Computed values

| Crystal | Case | Functional | Remark | Energy of mixing from SnGeSb4Te8 and SnGeSb4Se8 as such sheets [meV/atom] |
|---|---|---|---|---|
| SnGeSb₄Te₂Se₆ | sheet | PBE | doubtful: it includes the strain energy of another functional's geometry | 22.25 |
| SnGeSb4Te4Se4 | sheet | r²SCAN | doubtful: it includes the strain energy of another functional's geometry | 15.62 |